formula  symmetry  system  theory  remark  result
elementary step HCN* → CH* + N* on the Si-terminated (011) surface of PtSi (axes b < a < c)  -  -  harmonic transition-state theory on optB88-vdW//rev-vdW-DF2  the same calculation in rev-vdW-DF2 missed its lab check on barriers; the surface itself rearranges; a lower minimum than the products' lies just after the saddle; a much lower path may exist  log10 of the reverse rate coefficient in s⁻¹ per surface site at 300 °C, for unit coverages of the reacting species 8.8
cubic Sc2O3  -  (V_O + N_O) complex, charge -1, atom: N with 4 Sc at 2.05 to 2.10 Å, part of the defect  HSE06 ΔSCF on r2SCAN geometries  such values missed their lab check  N 1s binding energy minus that of nitrogen substituting for oxygen in charge state -1 0.00 eV
amorphous InGaZnO4 with a low mass density of 5.24 g cm⁻³  -  In atom (bonded to 5 O at 2.09 to 2.31 Å), pristine structure from quench run 5  r2SCAN with semicore states  such values missed their lab check, which had only other elements; a learned potential made the glass  ¹¹⁵In C_Q -202 MHz
gas-phase reaction TeMe(iPr) → TeMe + iPr  -  -  ωB97M(2)//PBE0-D3(BJ)  spin-orbit coupling is treated only roughly  DH_298 (bond dissociation enthalpy) 211.6 kJ mol⁻¹
a C dangling bond (backed by three Si) near the interface of SiO2 on the polar faces of 4H-SiC  -  0.8 Å into the 4H-SiC from interface 2, the C face, (000-1), of 4H-SiC against SiO2, total charge +1, reaction: among the atoms of C-H + H in a bond of the channel, a step that breaks C-H and Si-H and forms C-H and C-Si  HISS  one path at one site in one model; a more direct path may be much lower; the products have a lower arrangement; the same calculation in HSE06 missed its lab check  E_a,rev 0.96 eV
gas-phase reaction Ta(tBu)Cl4 → TaHCl4 + Me2C=CH2  -  -  ωB97M-V//PBE0-D3(BJ)  not checked against measurements  reaction enthalpy at 298 K 86.0 kJ mol⁻¹; reaction free energy at 298 K and 1 bar 35 kJ mol⁻¹; reaction free energy at 500 K and 1 bar 0.0 kJ mol⁻¹; reaction free energy at 700 K and 1 bar -35 kJ mol⁻¹
dipolar dissociation (DD) channel e⁻ + GeH3(SH) → H⁻ + [GeH2(SH)]⁺ + e⁻ (gas phase)  -  -  r2SCAN-D4//ωB97X-D3(BJ)  not checked against measurements  0 K thermochemical threshold energy 10.08 eV
Mo  #229  diffusion of interstitial fluorine, rate-limiting transition state for 3D diffusion, F adjacent to 5 Mo  r2SCAN  -  partial charge on fluorine from Bader analysis -0.83 e; QTAIM atomic basin volume of F 7.4 Å3
ZrO2 (Pca2₁) doped with Ce at 6.25% of the cation sublattice  -  (001) film, equibiaxial strain +3%, one SQS realization, cell contents Zr30Ce2O64  r2SCAN+rVV10  not checked against measurements  one third of the trace of the static dielectric tensor at fixed strain 30.6; static relative permittivity ε_r along the film normal at constant strain 32.1; ε_∞ (mean) 5.17; ε_aa(0) at fixed strain, a being the long axis 23.3; static dielectric constant along b at fixed strain 36.3; static relative permittivity ε_r along the polar c-axis at constant strain 32.1
4H-SiC  -  N_i, ground-state configuration in each charge state  r2SCAN  not checked against measurements  donor level (+/0) above E_v 0.49 eV; pressure derivative of the (+1/0) level position above the valence-band maximum 6 meV/GPa; pressure derivative of the (+1/0) level depth below the conduction-band minimum -3 meV/GPa
wurtzite GaN with Li on 4.17% of the cation sites and Zr on 8.33% of the cation sites  -  stress-free, one quasi-random Ga42Zr4Li2N48 cell, lowest unconstrained path found for polarization reversal in 48 formula units  PBEsol  not checked against measurements  polarisation switching barrier 88.6 meV per formula unit
Ir(111) slab with a p(2×2) array of O adatoms in threefold fcc positions (¼ monolayer)  -  surface Ir atom (bonded to 9 Ir, and to Si of the adsorbate; 1.2 Å below the adsorbate-free surface's top heavy atom) beside reacted SiH2 (split into SiH (on Ir and O) and H (on Ir)), adsorbate coverage of 0.98 per nm²  RPBE ΔSCF on r2SCAN+rVV10 geometries  its lab check passed, but had no case like this; other products may be lower  Ir 4f7/2 XPS peak position on a Fermi-referenced binding-energy scale calibrated with one measured line 60.50 eV; Ir 4f7/2 CLS relative to the substrate component -0.31 eV
the aqueous equilibrium [SiF(OH)4]⁻ + HF ⇌ [SiF2(OH)3]⁻ + H2O  -  -  ωB97M-V/SMD//B3LYP-D4 with no outer waters  not checked against measurements, and ωB97M-V/SMD's mean absolute error on binding constants is 8.1 log units  common logarithm of the reaction equilibrium constant at 25 °C 11.4; ΔG°_rxn(25 °C) -64.9 kJ mol⁻¹
gas-phase ion-pair formation e⁻ + Cu(acac)(CNMe) → Cu(acac)⁺ + CNMe⁻ (as loosely held pieces) + e⁻  -  CNMe: methyl isocyanide, acac: acetylacetonato  r2SCAN-D4//ωB97X-D3(BJ)  not checked against measurements; the double hybrid and the other functionals disagree  0 K thermochemical threshold energy 9.55 eV
gas-phase ion-pair formation e⁻ + PMe2(OSiMe3) → PMe2⁺ + OSiMe3⁻ + e⁻  -  -  ωB97M-V//ωB97X-D3(BJ)  not checked against measurements  0 K thermochemical threshold energy 9.20 eV
cobalt silicide CoSi2  #225  cubic fluorite phase, isotropic in-plane tensile strain in (100), stress-free along the normal  r2SCAN  -  ΔV/V_0 at 12% biaxial strain 14.7 %
(Zn, W) co-doped layered hexagonal AlN with 6.25% Zn and 2.08% W on the cation sites, layers held flat  -  no applied stress, one SQS realization with cell contents Al44Zn3WN48  PBEsol  not checked against measurements  a 3.310 Å; unit-cell edge c 4.195 Å
transition state 2 of the Ge(OH)F2-OGe(OH)3 + HF2⁻ reaction in aqueous solution (Ge–O scission, cluster model of GeO2)  -  3 further explicit waters, etchant at 1 mol/L, associative path; at this point: Ge-F forms and H transfer  ωB97M-V/SMD//B3LYP-D4  -  Wiberg bond index (WBI) for the Ge-O bond to the departing group 0.70; IAO partial charge of the central Ge 1.82 e; net atomic charge of the leaving O from IAO population analysis -0.94 e; Wiberg bond order (WBO) of the forming germanium–fluorine bond 0.11
Ru(0001), with a full layer of H in fcc hollows  -  C atom (in C6H12; bonded to H and 2 C, and to Ru of the surface; C-C 1.49 to 1.53 Å, C-surface Ru 2.17 Å) of reacted 3-hexyne (turned into C6H11 (with H from the slab, on H and Ru)), coverage 0.99 per nm²  RPBE ΔSCF on r2SCAN+rVV10 geometries  its lab check passed, but had no case like this; other products may be lower  C 1s XPS peak position on a Fermi-referenced binding-energy scale calibrated with one measured line 283.21 eV
Cu  #225  (110)[001] shear loading, all other σ_ij = 0  PBEsol  the same calculation in r2SCAN missed its lab check; in r2SCAN an instability sets in before the peak  ideal shear strength (first maximum of the true stress) 16.9 GPa
breaking of the Ga-O bond in a cluster model of Ga2O3, Ga(OH)2(H2O)-OGa(OH)2(H2O), on reaction with HF in the aqueous phase  -  plus 3 explicit H2O, etchant conc. 1 M, route beginning with attachment of the incoming group to the metal  ωB97M-V/SMD//B3LYP-D4  this method missed its lab check; includes the metal's uptake of water; the metal may hold too few waters; forms with a further bridge, which can be much lower, were left out  electronic energy change on forming the reactant complex from the isolated reactants -77.9 kJ mol⁻¹; electronic energy of TS1 (Ga–F bond formation) relative to the isolated reactants -56.9 kJ mol⁻¹; electronic energy of the uncleaved intermediate with a new non-water group attached to the metal, relative to the sum of the isolated reactant energies -102.1 kJ mol⁻¹; second-step (Ga–O bond scission) transition-state electronic energy relative to the reactants at infinite separation -71.8 kJ mol⁻¹; electronic energy ΔE of the product complex referenced to the free reactants -91.4 kJ mol⁻¹
polar o-phase of Hf0.5Zr0.5O2 (Pca2₁)  -  biaxially strained (+3%) (011) film, one Hf16Zr16O64 special quasi-random supercell, monodomain state, direction 1 the long axis and direction 3 the polar axis, with P measured from fluorite  LDA  not checked against measurements  piezoelectric constant e33 -1.89 C/m2; piezoelectric constant e31 -2.85 C/m2; piezoelectric constant e32 -2.07 C/m2; piezoelectric constant e15 -0.54 C/m2; piezoelectric constant e24 0.66 C/m2
As2Se3  #12  Sb_Se, Wyckoff letter i, multiplicity 4, bonded to 3 As, mean bond length 2.58 Å  r2SCAN+rVV10 with HSE06 band edges  a charge may not be stable; this method missed its lab check  q_max (stable charge states) 3 e
metal-ferroelectric-metal stack of (001)-oriented P4mm PbTiO3 and Pd(001) electrodes at zero bias  -  17 cation planes thick, ending in PbO, fcc Pd strained to fit the film, abrupt single-domain model  LDA on r2SCAN+rVV10 geometries  the same calculation in HSE06 missed its lab check  conduction-band offset from the electrode Fermi level (P away from the interface) 1.19 eV; electron Schottky barrier height with polarization pointing toward the interface 0.48 eV; hole SBH at the interface on the tail side of the polarization vector 0.43 eV; hole barrier Φ_h at the interface with positive bound polarization charge 1.13 eV
isolated neutral V–In diatomic system  -  lowest state found, referenced to the free atoms  scalar-relativistic CCSD(T)  not checked against measurements  interaction energy at a separation of 1.3 Å 45.61 eV; interaction energy at a separation of 1.4 Å 30.54 eV; interaction energy at a separation of 1.5 Å 20.51 eV; interaction energy at a separation of 1.8 Å 5.828 eV; interaction energy at a separation of 2 Å 1.961 eV; interaction energy at a separation of 2.2 Å 0.153 eV
AlOF in the amorphous phase  -  reaction Al* + 3 F* + C2H6(g) → Al vacancy + AlF2(C2H5)(g) + HF(g) at a top Al atom (originally bonded to 4 F and 2 O), 1.39 nm² cell of a rebuilt version of the surface  r2SCAN+rVV10  this method missed its lab check on which materials etch; one site of one small amorphous model  overall reaction energy per removed atom 7.45 eV
TiO2/ZrO2 superlattice (rutile phase, (110) stacking)  -  stress-free stack of alternating 2- and 1-cation-plane slabs, P-1, ideal rutile coordinates with b ≥ a, evaluated for one domain at 0 K and constant strain  PBEsol  the same calculation in r2SCAN+rVV10 missed its lab check; the rutile cell can't hold a distortion that may lower it; undoped rutile TiO2 comes out much too soft  out-of-plane ε_r between E = ±1 MV/cm 80.5; ΔP_⊥ at an out-of-plane field of 1 MV/cm 7.04 μC cm⁻²; dielectric energy density under a field of 1 MV/cm applied normal to the layers 3.48 J/cm³
the aqueous cleavage of the Si-Ge bond of SiH(SiH3)2-GeH3 (a cluster model of SiGe) by F⁻  -  3 further explicit waters, etchant at 1 mol/L, associative path  r2SCAN-D4/SMD//B3LYP-D4  this method missed its lab check; ωB97M-V's barriers for Ge and SiGe are far above those from measured etch rates  maximum Gibbs energy rise from the reactants or any minimum to a later transition state at 25 °C 100.6 kJ mol⁻¹; log10 k (Eyring, per bond, k in s⁻¹, 25 °C, 1 M etchant) -4.8
a shorted capacitor of tetragonal (P4mm) BaTiO3 (001) between TiC(001) electrodes  -  17 cation planes thick, ending in TiO2, rock-salt TiC strained to fit the film, abrupt single-domain model, at the interface that the polarization points toward  r2SCAN+rVV10  not checked against measurements; the electrode is strained by up to 8.2%  areal density of contacts between titanium in the film and carbon in the electrode 6.4 per nm²; d_min(Ti_film–C_electrode) 2.05 Å; average Ti(film)–C(electrode) contact distance 2.05 Å; areal density of contacts between oxygen in the film and titanium in the electrode 12.7 per nm²; d_min(O_film–Ti_electrode) 2.14 Å; average O(film)–Ti(electrode) contact distance 2.14 Å
gas-phase reaction WF5(OtBu) → WF5 + OtBu  -  -  a collision-limit estimate on ωB97M(2)//PBE0-D3(BJ)  not checked against measurements  log10 of the upper-bound first-order rate constant (s⁻¹) in the high-pressure limit at 200 °C -24.8; log10 of the upper-bound first-order rate constant (s⁻¹) in the high-pressure limit at 300 °C -17.0; log10 of the upper-bound first-order rate constant (s⁻¹) in the high-pressure limit at 400 °C -11.5
dissociative electron attachment to gas-phase TiFCl yielding Cl⁻ and TiF  -  -  PBE0-D3(BJ)//ωB97X-D3(BJ)  not checked against measurements  0 K thermochemical threshold energy 1.37 eV
β-Si3N4  -  Sc_Si, q = -1, defect density 1×10²⁰ cm⁻³, without phonon-carrier scattering  PBEsol (partly with r2SCAN force constants) + T-matrix and Boltzmann transport  the same calculation in r2SCAN missed its lab check on dopants that give free carriers; the defect's scattering is probably a little low; this method makes the pure crystal's conductivity far too high  in-plane (⊥ c) lattice thermal conductivity at room temperature 52.8 W/m·K; phonon thermal conductivity parallel to the c-axis at room temperature 96.5 W/m·K